With HSE06 hybrid DFT, we obtain for fergusonite lutetium tantalate [C2/c] a mean interatomic distance between lutetium and its 8 nearest neighbouring atoms of 2.329 Å.